Computed values

Compound; Case; Theory; Remark; Result
a-SiOCN containing 11 at.% H (Si40O40N18C10H14 cell); reaction Si-O + HCl → Si-Cl + H-O of one molecule with one Si-O bond, single typical site: bond length 1.6 Å, Si under attack with 4 O neighbors, departing O with 2 Si neighbors and a bond angle of 142°; rev-vdW-DF2 on r²SCAN+rVV10 geometries; "barely checked against measurements; the glass is a bond-switching model; probably about 0.2 eV too low, to judge by coupled cluster on molecules; the attacked bond doesn't fully break"; "transition-state energy (relative to the free gas and the empty glass) 1.54 eV; activation barrier (from the molecule's lowest state beside the bond) 1.68 eV"
a-Zn2SiO4; reaction Zn-O + H2 → Zn-H + H-O of one molecule with one Zn-O bond, minimum from a search over such bonds; rev-vdW-DF2 on r²SCAN+rVV10 geometries; "barely checked against measurements; a learned potential made the glass; probably about 0.2 eV too low, to judge by coupled cluster on molecules; the search is unsure in glasses with a metal; reducing the cations instead may be far more favourable; the attacked bond doesn't fully break; a higher saddle may lie on the way"; transition-state energy (relative to the free gas and the empty glass) 0.05 eV
amorphous Si40C44H60 (SiC:H, [H] = 42 at.%); reaction Si-CH3 + CH3OH → Si-OCH3 + CH4 of one molecule with one Si-CH3 bond, at one 1.89 Å Si–C bond chosen for a low-energy product, with the attacked Si bonded to 4 C and the leaving C bonded to 3 H and 1 Si at 104°, 109° and 122° to the bond; r²SCAN+rVV10; "barely checked against measurements; the glass is a bond-switching model; probably about 0.2 eV too low, to judge by coupled cluster on molecules"; "transition-state energy (relative to the free gas and the empty glass) 2.28 eV; activation barrier (from the molecule's lowest state beside the bond) 2.56 eV"
amorphous InGaZnO4; reaction In-O + NH3 → In-NH2 + H-O of one molecule with one In-O bond, at one 2.09 Å bond picked for a low transition state, with the attacked In bonded to 5 O, and the leaving O to 1 Zn and 2 In at angles of 93° and 132° to the bond; rev-vdW-DF2 on r²SCAN+rVV10 geometries; "barely checked against measurements; a learned potential made the glass; other bonds change too; probably about 0.2 eV too low, to judge by coupled cluster on molecules; the search is unsure in glasses with a metal; includes a lasting rearrangement of the glass; a higher saddle may lie on the way"; transition-state energy (relative to the free gas and the empty glass) 0.99 eV
a-Al3O3N; reaction Al-O + NH3 → Al-NH2 + H-O of one molecule with one Al-O bond, one typical 1.77 Å Al–O bond, bonded neighbours: 3 O and 1 N for the target Al, 3 Al for the outgoing O, whose back-bonds lie at 112° and 114° to the bond; r²SCAN+rVV10; "barely checked against measurements; a learned potential made the glass; other bonds change too; probably about 0.2 eV too low, to judge by coupled cluster on molecules; the search is unsure in glasses with a metal; the attacked bond doesn't fully break; a higher saddle may lie on the way"; transition-state energy (relative to the free gas and the empty glass) 3.20 eV
a-WO3; reaction W-O + H2S → W-SH + H-O of one molecule with one W-O bond, at one 1.7 Å bond picked for a low transition state, with the attacked W bonded to 4 O, and the leaving O to 1 W; r²SCAN on r²SCAN+rVV10 geometries; "barely checked against measurements; a learned potential made the glass; other bonds change too; its cells are open ones, with large voids; probably about 0.2 eV too low, to judge by coupled cluster on molecules; the search is unsure in glasses with a metal; the attacked bond doesn't fully break"; transition-state energy (relative to the free gas and the empty glass) -0.03 eV
a-GeSe2; reaction Se-Se + CH3OH → Se-OCH3 + H-Se of one molecule with one Se-Se bond, single bond picked as typical, 2.35 Å, attacked Se with Se/Ge neighbour counts 1/1, leaving Se with Se/Ge counts 1/1, angle 97° to the bond; rev-vdW-DF2 on r²SCAN+rVV10 geometries; "barely checked against measurements; a learned potential made the glass; probably about 0.2 eV too low, to judge by coupled cluster on molecules; includes a lasting rearrangement of the glass"; transition-state energy (relative to the free gas and the empty glass) 1.92 eV
a-ZnSnO3; reaction Sn-O + H2O → Sn-OH + H-O of one molecule with one Sn-O bond, at one 2.29 Å Sn–O bond chosen for a low-energy product, with the attacked Sn bonded to 6 O and the leaving O bonded to 2 Zn and 2 Sn at 97°, 102° and 133° to the bond; rev-vdW-DF2 on r²SCAN+rVV10 geometries; "barely checked against measurements; a learned potential made the glass; other bonds change too; probably about 0.2 eV too low, to judge by coupled cluster on molecules; the search is unsure in glasses with a metal; the attacked bond doesn't fully break"; "transition-state energy (relative to the free gas and the empty glass) 1.06 eV; activation barrier (from the molecule's lowest state beside the bond) 1.49 eV"
hydroxylated monoclinic ZrO2(-111), with 2.3 terminal OH, 2.3 bridging OH and 2.3 H2O per nm²; reaction O-H* + MgCp2 → O-Mg(C5H5)* + CpH (first ligand exchange), 1.33 nm² cell; r²SCAN+rVV10; "this method missed its lab check on barriers; a higher saddle may lie on the way"; "transition-state energy (relative to the separated reactants) -0.92 eV; reverse barrier (from the adsorbed products) 0.74 eV"
borosilicate glass with four B to 15 Si (modelled as Si30B8O72); reaction B-O + HCl → B-Cl + H-O of one molecule with one B-O bond, at one 1.36 Å bond picked for a low transition state, with the attacked B bonded to 3 O, and the leaving O to 1 B and 1 Si at an angle of 138° to the bond; r²SCAN+rVV10; "barely checked against measurements; the glass is a bond-switching model; probably about 0.2 eV too low, to judge by coupled cluster on molecules; the attacked bond doesn't fully break"; "transition-state energy (relative to the free gas and the empty glass) 0.51 eV; activation barrier (from the molecule's lowest state beside the bond) 0.94 eV"
a-GeS2; reaction S-S + H2O → S-OH + H-S of one molecule with one S-S bond, single bond picked as typical, 2.06 Å, attacked S with S/Ge neighbour counts 1/1, leaving S with S/Ge counts 1/1, angle 102° to the bond; rev-vdW-DF2 on r²SCAN+rVV10 geometries; "barely checked against measurements; a learned potential made the glass; probably about 0.2 eV too low, to judge by coupled cluster on molecules; the highest of 2 saddles"; "transition-state energy (relative to the free gas and the empty glass) 2.35 eV; activation barrier (from the molecule's lowest state beside the bond) 2.62 eV"
amorphous SiOₓ with x = 1.5 (modelled as Si44O66); reaction Si-Si + H2 → Si-H + H-Si of one molecule with one Si-Si bond, at one 2.36 Å bond picked for a low transition state, with the attacked Si bonded to 2 O and 2 Si, and the leaving Si to 2 O and 2 Si at angles of 97°, 115° and 117° to the bond; r²SCAN on r²SCAN+rVV10 geometries; "barely checked against measurements; the glass is a bond-switching model; other bonds change too; probably about 0.2 eV too low, to judge by coupled cluster on molecules; the highest of 2 saddles"; "transition-state energy (relative to the free gas and the empty glass) 1.85 eV; activation barrier (from the molecule's lowest state beside the bond) 1.43 eV"
porous organosilicate glass (SiCOH) with two methyl groups to three Si (modelled as Si27C18O45H54); reaction Si-CH3 + CH3OH → Si-OCH3 + CH4 of one molecule with one Si-CH3 bond, at one 1.85 Å bond picked for a low product, with the attacked Si bonded to 3 O and 1 C, and the leaving C to 3 H and 1 Si at angles of 111°, 111° and 112° to the bond; rev-vdW-DF2 on r²SCAN+rVV10 geometries; "barely checked against measurements; the glass is a bond-switching model; probably about 0.2 eV too low, to judge by coupled cluster on molecules"; "transition-state energy (relative to the free gas and the empty glass) 1.84 eV; activation barrier (from the molecule's lowest state beside the bond) 2.24 eV"
a-C:H (36 at.% H, C96H54); reaction C=C + HBr → C(Br)-CH of one molecule with one C=C bond, representative 1.32 Å C=C bond, attacked C with 3 C neighbours, partner C with 3 C neighbours at 116° and 126° to the double bond; PBE0-D3(BJ) on r²SCAN+rVV10 geometries; "barely checked against measurements; the glass is a bond-switching model; probably about 0.2 eV too low, to judge by coupled cluster on molecules"; transition-state energy (relative to the free gas and the empty glass) 1.84 eV
SiO2 in a low-density amorphous state; reaction Si-O + NH3 → Si-NH2 + H-O of one molecule with one Si-O bond, single typical site: bond length 1.63 Å, Si under attack with 4 O neighbors, departing O with 2 Si neighbors and a bond angle of 127°; rev-vdW-DF2 on r²SCAN+rVV10 geometries; "barely checked against measurements; the glass is a bond-switching model; probably about 0.2 eV too low, to judge by coupled cluster on molecules"; transition-state energy (relative to the free gas and the empty glass) 1.93 eV
BPSG with an atomic ratio B:P:Si = 3:2:14 (modeled as Si28B6P4O75); reaction B-O + CH3OH → B-OCH3 + H-O of one molecule with one B-O bond, averaged over 3 representative bonds; rev-vdW-DF2 on r²SCAN+rVV10 geometries; "barely checked against measurements; the glass is a bond-switching model; probably about 0.2 eV too low, to judge by coupled cluster on molecules; at some sites the attacked bond doesn't fully break; at some sites the energy may include a settling of the glass"; transition-state energy (relative to the free gas and the empty glass) 1.29 eV
β-Si3N4(0001) with 6.0 F and 6.0 NH per nm²; "etch step (*N)2SiF2 + Cl(g) → (*N)SiClF2 + *N• (Cl• breaking the Si-N back bond, from the Si side; once the site has reacted with 1 HF; the site also has a dative bond to *NH2), 1.50 nm² cell"; HSE06-D3(BJ)//r²SCAN+rVV10 with a CCSD(T) cluster correction; "this method missed its lab check on barriers; any barrier to the etchant's arrival is left out; semilocal DFT tends to lower or remove radicals' barriers; the saddle covers only a later part of the step; the saddle may be that of another motion; without the halogen atom's spin-orbit coupling"; transition-state energy (relative to the separated reactants) 0.28 eV
a-Hf2Si2O5N2; reaction Si-N + HCl → Si-Cl + H-N of one molecule with one Si-N bond, for one 1.75 Å bond between the attacked Si (bound to 2 O, 2 N) and the leaving N (bound to 3 Si, at 110° and 120° to the bond), selected for a low-energy transition state; r²SCAN+rVV10; "barely checked against measurements; a learned potential made the glass; other bonds change too; probably about 0.2 eV too low, to judge by coupled cluster on molecules; the search is unsure in glasses with a metal; the attacked bond doesn't fully break; a higher saddle may lie on the way"; transition-state energy (relative to the free gas and the empty glass) 1.32 eV
a-La2Hf2O7; reaction La-O + NH3 → La-NH2 + H-O of one molecule with one La-O bond, at one typical 2.55 Å bond of the attacked LaO8 unit, leaving-group O attached to 1 Hf and 3 La, its other bonds at 101°, 111° and 115° to this one; r²SCAN on r²SCAN+rVV10 geometries; "barely checked against measurements; a learned potential made the glass; other bonds change too; probably about 0.2 eV too low, to judge by coupled cluster on molecules; the search is unsure in glasses with a metal; the attacked bond doesn't fully break; includes a lasting rearrangement of the glass; a higher saddle may lie on the way"; transition-state energy (relative to the free gas and the empty glass) 2.00 eV
a-SrTiO3; reaction Ti-O + H2 → Ti-H + H-O of one molecule with one Ti-O bond, for cleavage of one typical 1.74 Å bond between the Ti under attack (bound to 5 O) and the departing O (bound to 1 Ti and 3 Sr, at 111°, 127° and 142° to that bond); rev-vdW-DF2 on r²SCAN+rVV10 geometries; "barely checked against measurements; a learned potential made the glass; other bonds change too; probably about 0.2 eV too low, to judge by coupled cluster on molecules; the search is unsure in glasses with a metal; reducing the cations instead may be far more favourable; the attacked bond doesn't fully break"; transition-state energy (relative to the free gas and the empty glass) 1.68 eV
amorphous SiO2 with one OH group per six Si atoms (Si36O75H6 model); reaction Si-OH + H2S → Si-SH + H2O of one molecule with one Si-OH bond, single typical site, bond length 1.61 Å, target Si coordination: 4 O, leaving O coordination: 1 H and 1 Si, angle to the bond at O: 117°; rev-vdW-DF2 on r²SCAN+rVV10 geometries; "barely checked against measurements; the glass is a bond-switching model; probably about 0.2 eV too low, to judge by coupled cluster on molecules; the highest of 2 saddles; a higher saddle may lie on the way"; "transition-state energy (relative to the free gas and the empty glass) 1.34 eV; activation barrier (from the molecule's lowest state beside the bond) 1.50 eV"
hydrogenated silicon-rich silicon nitride (SRN, a-SiN:H, H atomic fraction 13%) represented by Si52N56H16; reaction Si-Si + H2 → Si-H + H-Si of one molecule with one Si-Si bond, for cleavage of one 2.26 Å bond chosen for its low TS energy, with attack on Si bound to 3 N and 1 Si, the leaving-group Si joined to 3 N and 1 Si at 96°, 109° and 122° to the cleaved bond; r²SCAN+rVV10; "barely checked against measurements; the glass is a bond-switching model; probably about 0.2 eV too low, to judge by coupled cluster on molecules; a higher saddle may lie on the way"; "transition-state energy (relative to the free gas and the empty glass) 1.82 eV; activation barrier (from the molecule's lowest state beside the bond) 1.97 eV"
a-HfAl2O5; reaction Hf-O + H2 → Hf-H + H-O of one molecule with one Hf-O bond, one 2.09 Å bond, chosen for its low-lying saddle point, between the attacked Hf (bonded to 6 O) and the leaving O (bonded to 2 Al and 1 Hf, at 99° and 111° to the bond); r²SCAN on r²SCAN+rVV10 geometries; "barely checked against measurements; a learned potential made the glass; other bonds change too; probably about 0.2 eV too low, to judge by coupled cluster on molecules; the search is unsure in glasses with a metal; the attacked bond doesn't fully break"; transition-state energy (relative to the free gas and the empty glass) 1.43 eV
mono-F-terminated Si(100)-(2×1) (one F bonded to each dimer atom); "etch step Cl(g) → Cl (on its neighbour Si), with none of the surface's bonds parted (the first reaction of Cl• near the Si-Si back bond of (*Si)2SiF2; once the site has reacted with 1 F2), 1.18 nm² supercell"; rev-vdW-DF2//r²SCAN+rVV10; "r2SCAN+rVV10 missed its lab check on barriers; a barrierless path may exist; a lower path may exist; another bond may react more easily; its electronic state is in doubt; semilocal DFT tends to lower or remove radicals' barriers; the etchant has already bound at the start; the path was followed in a higher electronic state; the saddle may be that of another motion; without the halogen atom's spin-orbit coupling"; transition-state energy (relative to the separated reactants) -1.51 eV